Simulation summary

DFT (r2SCAN) predicts that the (Hf$_{Al}$ + C$_{O}$) complex in α-Al$_2$O$_3$ (No. 167) (global-minimum configuration found for each charge state) (remark: the supercell may bias an open shell's anisotropy; not checked against measurements) has a P$_{min}$ (q = 0), lowest principal value of the elastic dipole tensor P$_{ij}$ (P > 0 for expansion) of 19.1 eV, an intermediate principal elastic dipole component, charge 0 (sign convention: positive = expansive) of 25.0 eV and a highest principal component of the elastic dipole tensor, P$_{max}$ (charge state 0, positive for expansion of the host) of 29.2 eV.
DFT-PBEsol predicts that the (Va$_{Si}$ + S$_{Si}$) complex in 4H-SiC (No. 186) (ground-state configuration along the migration path) (remark: a rival form or path lies close; the supercell may bias an open shell's anisotropy; not checked against measurements) has a lowest principal value of the force dipole tensor at defect charge q = +1, Fermi level at the top of the valence band (positive when it dilates the crystal) of -30.1 eV, an intermediate principal value of the elastic dipole tensor (positive = expansive) for charge state +1, Fermi level at the VBM of -8.7 eV and a P$_{max}$(q = +1, E$_F$ = E$_{VBM}$), largest eigenvalue of the elastic dipole tensor (positive = expansion) of -0.7 eV.
hybrid DFT (HSE06) gives the (Ta$_{Hf}$ + C$_{O}$) complex in baddeleyite-type HfO$_2$ (global-minimum configuration found for each charge state) (remark: the supercell may bias an open shell's anisotropy; not checked against measurements) a lowest principal value of the force dipole tensor at defect charge q = -2, Fermi level at the top of the valence band (positive when it dilates the crystal) of 1.9 eV, an intermediate principal value of the elastic dipole tensor (positive = expansive) for charge state -2, Fermi level at the VBM of 2.7 eV and a P$_{max}$(q = -2, E$_F$ = E$_{VBM}$), largest eigenvalue of the elastic dipole tensor (positive = expansion) of 12.2 eV.
DFT (r2SCAN) gives the (Sn$_{Si}$ + Ga$_{Si}$) complex in Si (global-minimum configuration found for each charge state) a P$_{min}$ (q = 0), lowest principal value of the elastic dipole tensor P$_{ij}$ (P > 0 for expansion) of 3.5 eV, an intermediate principal elastic dipole component, charge 0 (sign convention: positive = expansive) of 11.3 eV and a highest principal component of the elastic dipole tensor, P$_{max}$ (charge state 0, positive for expansion of the host) of 11.3 eV.